Computed values

wurtzite Al0.67Sc0.33N with Zn on 18.8% of the cation sites and compensating vacancies on 6.25% of the N sites (stress-free, one quasi-random Al23Sc16Zn9N45 cell, single domain) was studied in DFT-PBEsol (remark: not checked against measurements), where its e33 equals 2.47 C/m², its e31 equals -0.54 C/m², its e15 equals -0.16 C/m² and its effective piezoelectric stress coefficient e31,f of a clamped film equals -2.44 C/m².

Within DFT-r2SCAN, wurtzite AlN with 4.17% Be and 4.17% Si on the cation sublattice (stress-free, one quasi-random Al44Be2Si2N48 cell, single domain) (remark: not checked against measurements) is found to have an e33 of 1.42 C/m², an e31 of -0.54 C/m², an e15 of -0.26 C/m² and an effective piezoelectric stress coefficient e31,f of a clamped film of -0.93 C/m².

Within DFT (LDA), ZrO2 (Pca2₁) doped with Ce at 6.25% of the cation sublattice ((001) film at -3% biaxial strain, one quasi-random Zr30Ce2O64 cell, single domain, axis 1 the long one and 3 along the polarization as counted from fluorite) (remark: not checked against measurements; functionals disagree widely) is found to have an e33 of -0.98 C/m².

Within DFT (LDA), Eu-substituted polar orthorhombic Hf0.5Zr0.5O2 with Eu on 6.25% of cation sites and 1.56% of the O sites vacant to compensate it (stress-free, one quasi-random Hf15Zr15Eu2O63 cell, single domain, axis 1 the long one and 3 along the polarization as counted from fluorite) (remark: not checked against measurements) is found to have an e33 of -1.64 C/m², an e31 of -0.99 C/m², an e32 of -1.54 C/m², an e15 of -0.12 C/m² and an e24 of 0.72 C/m².